Calculated properties

We ran optB88-vdW on GeSi11 (Cm, no. 8) (remark: doubtful: it includes the strain energy of another functional's geometry) and found that its ΔEf is 0.01 eV atom⁻¹.

When ScYO3 (R32, no. 155) is calculated with LDA (remark: doubtful: it includes the strain energy of another functional's geometry), the ΔEf is -3.87 eV atom⁻¹.

We ran MACE-MPA-0 (machine-learned potential) on SnGe2SiO8 (Imm2, no. 44) and found that its ΔEf is -1.98 eV atom⁻¹.

We ran PET-OMat-S (machine-learned potential) on Mg3CdZn2Te6 (P3m1, no. 156) and found that its ΔEf is -0.66 eV atom⁻¹.

When zinc-blende niobium(III) nitride (F-43m, no. 216) is calculated with PBE, the ΔEf is -0.74 eV atom⁻¹. Experimentally, NbN (phase not stated) has a formation enthalpy of -235.1 kJ/mol (298 K).

We ran PW91 on NbW3Se6Te2 (Pm, no. 6) (remark: doubtful: it includes the strain energy of another functional's geometry) and found that its ΔEf is -0.50 eV atom⁻¹.

When Pt3Ni3GeSi2 (Pm, no. 6) is calculated with r²SCAN+rVV10 (remark: doubtful: it includes the strain energy of another functional's geometry), the ΔEf is -0.53 eV atom⁻¹.

We ran PBE on La2PdTi3O10 (I-4m2, no. 119) (remark: doubtful: it includes the strain energy of another functional's geometry) and found that its ΔEf is -2.81 eV atom⁻¹.